HSE06 on r²SCAN geometries predicts that Mg interstitial in a-Si4O5N2 (lowest-energy site per supercell, averaged over supercells) (remark: not checked against measurements; a learned potential made the glass) has a transition level (0/2+) above Ev of 2.50 eV.

HSE06 predicts that paired Nb_Mo and Cl_S substitutionals at adjacent sites in free-standing monolayer 2H-MoS2 (remark: such values missed their lab check) has a donor level (0/+) above Ev of -0.21 eV, a donor level (0/+) below Ec of 2.43 eV, a defect level ε(+1/0) with respect to the vacuum level of -6.59 eV, an acceptor level (-/0) above Ev of 2.31 eV, an acceptor level (-/0) below Ec of -0.08 eV and a defect level ε(0/-1) with respect to the vacuum level of -4.07 eV.